the reaction Mo(CH2CHCH2)Cp(CO)2* + O* → Mo(cyclo[CCHCHCHCH])(CH2CHCH2)(CO)2* + OH* on Mo(111); harmonic transition-state theory on rev-vdW-DF2 (remark: this method missed its lab check on barriers); log10 of the site-normalized backward rate constant in s⁻¹ at unit coverages, 300 °C 5.5
breakdown of CNH2 already adsorbed on Ni/Si-terminated NiSi(111) into NH2* and adsorbed C; harmonic transition-state theory on rev-vdW-DF2 (remark: this method missed its lab check on barriers; the surface itself rearranges); log10 of the site-normalized backward rate constant in s⁻¹ at unit coverages, 300 °C 1.0
reaction RhO(Cp)* → RhO* + (Cp)* on Rh(211); harmonic transition-state theory on r2SCAN+rVV10//rev-vdW-DF2 (remark: the same calculation in rev-vdW-DF2 missed its lab check on barriers; the saddle has no imaginary mode on a rigid slab; the slab's lower magnetic state isn't used); log10 of the site-normalized backward rate constant in s⁻¹ at unit coverages, 300 °C 9.8
the reaction Ir(cyclo[CH2CHCHCHCHCH])(MeCp)* → Ir(MeCp)* + cyclo[CH2CHCHCHCHCH]* on Ir(211); harmonic transition-state theory on r2SCAN+rVV10//rev-vdW-DF2 (remark: the same calculation in rev-vdW-DF2 missed its lab check on barriers; an earlier saddle may be higher); log10 of the site-normalized backward rate constant in s⁻¹ at unit coverages, 300 °C 5.9
SiH3Br(ads) → SiH2Br(ads) + H(ads) on Si-terminated tetragonal MoSi2(112); harmonic transition-state theory on RPBE//rev-vdW-DF2; log10 of the site-normalized backward rate constant in s⁻¹ at unit coverages, 300 °C -1.7; log10 of the fraction of gas-phase collisions with the surface that lead to reaction at 300 °C -9.5
the reaction CuH* + H* → Cu* + H2* on Al-terminated θ-CuAl2(001); harmonic transition-state theory on optB88-vdW//rev-vdW-DF2 (remark: the same calculation in rev-vdW-DF2 missed its lab check on barriers; the surface itself rearranges; the saddle is only one stage's, and another may be higher; DFT didn't follow the whole path); log10 of the site-normalized backward rate constant in s⁻¹ at unit coverages, 300 °C 7.1
the reaction Mo(NH2)Br* → Mo(NH)Br* + H* on Mo/N-terminated β-Mo2N(001); harmonic transition-state theory on rev-vdW-DF2 (remark: this method missed its lab check on barriers); log10 of the site-normalized backward rate constant in s⁻¹ at unit coverages, 300 °C 1.8
reaction SiH3SiH2SiH2* → SiH2SiH2* + SiH3* on Ni-terminated δ-Ni2Si(100) (axes b < a < c); harmonic transition-state theory on rev-vdW-DF2 (remark: this method missed its lab check on barriers; an earlier saddle may be higher); log10 of the site-normalized backward rate constant in s⁻¹ at unit coverages, 300 °C 6.2